TASK predicts that Br4F2Rb2V in I4/mmm has a largest single-site spin moment (m_max) of 1.139 Bohr magnetons.
SevenNet-0 (machine-learned potential) predicts that Cd2Li2Ti in P4/m has a Hill shear modulus of 13.16 GPa, a VRH-averaged elastic modulus E of 35.24 GPa, a C11 of 60.96 GPa, a C12 of 21.10 GPa, a C13 of 29.09 GPa and a C33 of 47.09 GPa.
optB88-vdW predicts that PtSbSe in Pmn2_1 (remark: doubtful: it includes the strain energy of another functional's geometry) has an E_f of -0.32 eV per atom.
r2SCAN-L predicts that C2Ge3La2SiTa4 in I4mm has a calculated bandgap energy of 0.00 eV.